Calculated properties

At the PBEsol on r2SCAN+rVV10 geometries level, an unsupported 6-cation-layer (001) slab cleaved from ferroelectric o-ZrO2 (Pca21) (c polar, 53 Å² 1×2 cell, 2 × (OH⁻ on the P+ surface, H⁺ on the P− surface), 2 Ga replacing Zr in the outermost cation layer at P−, 1 oxygen vacancy per cell) (remark: the same calculation in r2SCAN+rVV10 missed its lab check; the doped film is only metastable with the dopants in the middle; includes a rearrangement of a face with the dopants in the middle) shows an E_seg of Ga from mid-film, negative = favorable of -0.711 eV per Ga.